PBEsol+U+V gives CrWO₅ (P4/n) (element: Cr) an average linear-response Hubbard U of 7.37 eV, a linear-response inter-site V averaged over the ligands of 1.90 eV and a d-orbital contribution to the valence band maximum from PBEsol+U+V of 22 %.